* Ag4TeO4S (P213), Cu substituting for Ag (3-fold site), 1 in 16: HSE06 (remark: doubtful: it includes the strain energy of another functional's geometry) ΔE_sub 0.2 eV
* tetragonal Ca₂MgPt₄Si₃ (P-4m2, #115), lead incorporated on the silicon sublattice (Pb_Si) (4-fold site), 1 in 12: HSE03 average DOS within approximately ±0.4 eV of the Fermi level 0.414 states/eV per atom
* monoclinic NbPd₅ (C2/m, #12), platinum incorporated on the palladium sublattice (Pt_Pd) (site 2 of 3), 5% Pt: HSE06 average DOS within approximately ±0.4 eV of the Fermi level 0.567 states/eV per atom
* tetragonal MgVPd₁₄ (P4/mmm, #123), neutral magnesium-on-palladium antisite (Mg_Pd) (site 1 of 5), 32-atom cell: PBEsol average outward relaxation of the first-neighbor shell around the defect 0.000 Å, greatest distance moved by any host atom 0.011 Å
* MnRh5In4 (P4/mmm), (110) surface, 8.9 Å film: PET-OMat-S (machine-learned potential) E_surf 1.2 J m⁻²
* tetragonal Sr₂PdIn₂Sn₄ (101) (I4/mmm, #139), 5.7 Å film: r²SCAN E_surf 0.5 J m⁻²
* RhNi₃, (100)-oriented film, about 8 Å thick ({0001} on the underlying hexagonal axes), with Co for the outermost Ni: PBEsol mean NN distance 2.464 Å, geometric thickness (center to center of the outermost atoms) 6.151 Å, nearest-neighbor distance between a substituted site and the rest of the film 2.452 Å
* β-InSe, aluminum incorporated on the selenium sublattice (Al_Se), 1 in 16: HSE06+D3(BJ) computed E_LUMO − E_HOMO 0.000 eV
* Pd5AuIn6 (P2/m), (001) surface, 20.9 Å film: HSE06 computed E_gap 0.0 eV
* rhombohedral KBa₂O₆I (R-3, #148), neutral oxygen-site vacancy (V_O), 30-atom cell, from the pure elements: HSE06 (remark: doubtful: it includes the strain energy of another functional's geometry) defect formation enthalpy ΔH_f 2.7 eV
* tetragonal Ni₂Pd₄AgBi (P4/mmm, #123): HSE06 magnetic moment per atom 0.2 μB/atom
* hexagonal Mg₃PtGa₃Ge₂ (10-10) (P-62m, #189), 5.8 Å film: BEEF-vdW average DOS within approximately ±0.2 eV of the Fermi level 0.362 states/eV per atom
* monoclinic AuTlBr₄ (C2/m, #12), 2D sheet, 4 layers: LDA ionization potential 6.8 eV
* rhombohedral Sr₄IrO₆ (R-3c, #167), chlorine incorporated on the oxygen sublattice (Cl_O), 4.17% Cl: r²SCAN total spin moment m_s of the cell 3 Bohr magnetons, maximum spin magnetic moment on a single atom 0.528 Bohr magnetons
* Ba2EuNbO6 (I4/m): PBEsol a-axis lattice constant 5.946 Å, lattice constant c 8.553 Å
* trigonal MgPbSnSe₃ (11-20) (P3m1, #156), 6.2 Å film: HSEsol computed E_g (direct) 1.012 eV